Simulation summary

HSE06 predicts that TaNbMo2 [Pmmm] (-1% biaxial strain in the (010) plane) has a V/N of 16.4 Å³/atom.

PET-MAD-S 1.6+D3(BJ) (machine-learned potential) predicts that Sc2In2As3F3 [C2] has a V/N of 21.6 Å³/atom.